A (10-10) slab of Zr8Ru2N5 (P-3m1) was studied in r²SCAN, where its work function equals 3.5 eV.
Within PBEsol, the (110) surface of VW (Fd-3m) is found to have a work function of 4.9 eV.
A (001) slab of AcNiGe (P4/nmm) (without spin polarization) was studied in PBEsol, where its work function equals 2.4 eV.
Within r²SCAN, a (001) slab of LiNiSn (Pnma) (without spin polarization) is found to have a work function of 2.8 eV.
Within r2SCAN+rVV10, the (131) surface of Sc3SiSe2 (C2/c) is found to have a work function of 3.5 eV.
Within r2SCAN+rVV10, a (010) slab of Na2Ca9Sn3O4 (Cmmm) is found to have a work function of 1.9 eV.
The (201) surface of Hf2TaGe2 (P4/mbm) was studied in r²SCAN, where its work function equals 4.3 eV.
The (100) surface of LiSr2OsO6 (I4/m) was studied in r²SCAN, where its work function equals 4.7 eV.
A (110) slab of RhAlGe (F-43m) was studied in r²SCAN, where its work function equals 4.6 eV.
Within r²SCAN, a (001) slab of Li2As7Te12 (C2/m) is found to have a work function of 5.1 eV.
A (100) slab of SrPt5Ge2 (Immm) was studied in r²SCAN, where its work function equals 4.3 eV.
Within r²SCAN, a (109) slab of Ni2Pd2Pt5 (I4/mmm) is found to have a work function of 5.3 eV.